[dielectric-dependent PBE0] Si0.9Ti0.1O1.22N0.52/4H-SiC interface (remark: a learned potential made the glass): calculated insulator bandgap E_g = 6.336 eV
[dielectric-dependent PBE0] amorphous Sr0.8Si0.2O1.2 on monolayer MoS2 (remark: a learned potential made the glass; this method failed its lab check): calculated insulator bandgap E_g = 5.088 eV
[dielectric-dependent PBE0] Sc0.9Ta0.1O1.6/4H-SiC interface (remark: a learned potential made the glass): calculated insulator bandgap E_g = 5.752 eV
[dielectric-dependent PBE0] BNbO4/GaN interface (remark: a learned potential made the glass): calculated insulator bandgap E_g = 6.014 eV
[dielectric-dependent PBE0] P0.6Mg0.4O1.9/4H-SiC interface (remark: a learned potential made the glass): calculated insulator bandgap E_g = 9.176 eV
[dielectric-dependent PBE0] Ba0.8Y0.2O1.1/GaN interface (remark: a learned potential made the glass): calculated insulator bandgap E_g = 4.097 eV
[dielectric-dependent PBE0] ZrO2/4H-SiC interface (remark: a learned potential made the glass): calculated insulator bandgap E_g = 5.448 eV
[dielectric-dependent PBE0] B0.9Y0.1O1.5/GaN interface (remark: a learned potential made the glass): calculated insulator bandgap E_g = 9.211 eV
[dielectric-dependent PBE0] amorphous Si2Y2O7 on monolayer WSe2 (remark: a learned potential made the glass; this method failed its lab check): calculated insulator bandgap E_g = 7.296 eV
[dielectric-dependent PBE0] Ta0.9La0.1O2.4/GaSb interface (remark: a learned potential made the glass; this method failed its lab check): calculated insulator bandgap E_g = 5.572 eV
[dielectric-dependent PBE0] Y0.9Al0.1O1.5/Ge interface (remark: a learned potential made the glass; this method failed its lab check): calculated insulator bandgap E_g = 5.844 eV
[dielectric-dependent PBE0] Ge0.7Hf0.3O1.71N0.19/InP interface (remark: a learned potential made the glass; this method failed its lab check): calculated insulator bandgap E_g = 5.430 eV
[dielectric-dependent PBE0] La0.7Si0.3O1.65/ML MoSe2 interface (remark: a learned potential made the glass; this method failed its lab check): calculated insulator bandgap E_g = 6.030 eV
[dielectric-dependent PBE0] La0.6Ga0.4O1.5/4H-SiC interface (remark: a learned potential made the glass): calculated insulator bandgap E_g = 5.360 eV
[dielectric-dependent PBE0] Al0.6Nb0.4O1.9/GaN interface (remark: a learned potential made the glass): calculated insulator bandgap E_g = 6.285 eV
[dielectric-dependent PBE0] amorphous Zr1O1.45N0.36 on GaN (remark: a learned potential made the glass): calculated insulator bandgap E_g = 4.139 eV
[dielectric-dependent PBE0] Ga0.9Hf0.1O1.33N0.15/Ge interface (remark: a learned potential made the glass; this method failed its lab check): calculated insulator bandgap E_g = 4.346 eV
[dielectric-dependent PBE0] amorphous Pr0.7Al0.3O1.5 on 4H-SiC (remark: a learned potential made the glass; 4f levels left out): calculated insulator bandgap E_g = 5.345 eV
[dielectric-dependent PBE0] Ta0.8Zr0.2O2.4/Si interface (remark: a learned potential made the glass; this method failed its lab check): calculated insulator bandgap E_g = 5.563 eV
[dielectric-dependent PBE0] amorphous Dy0.6Si0.4O1.24N0.31 on GaN (remark: a learned potential made the glass; 4f levels left out): calculated insulator bandgap E_g = 5.349 eV
[dielectric-dependent PBE0] Sc0.9Al0.1O1.5/GaN interface (remark: a learned potential made the glass): calculated insulator bandgap E_g = 5.959 eV
[dielectric-dependent PBE0] amorphous Ti0.8Lu0.2O1.9 on GaN (remark: a learned potential made the glass): calculated insulator bandgap E_g = 4.601 eV
[dielectric-dependent PBE0] Hf0.7Nb0.3O1.84N0.2/InGaAs2 interface (remark: a learned potential made the glass; this method failed its lab check): calculated insulator bandgap E_g = 4.744 eV
[dielectric-dependent PBE0] Nb0.6Hf0.4O1.4N0.6/4H-SiC interface (remark: a learned potential made the glass): calculated insulator bandgap E_g = 3.409 eV